With r²SCAN, we obtain for Cu2Ni3O8 in C2/m, monoclinic a ρ_calc of 5.42 g cm⁻³, an E_compound − E_competing phases of 67 meV per atom and an E_coh of 4.23 eV atom⁻¹.
With r2SCAN+rVV10, we obtain for CdCl4In2 in I4/mmm, tetragonal a magnetic moment of 0.00 μB per atom.